Simulation summary

| compound | symmetry | method | remark | energy of mixing from Ag2TiTe3 and Ag2SiTe3 in the Cmc21 structure [meV/atom] |
|---|---|---|---|---|
| Ag4TiSiTe6 | Cm | PBE0 | doubtful: it includes the strain energy of another functional's geometry | -2.771 |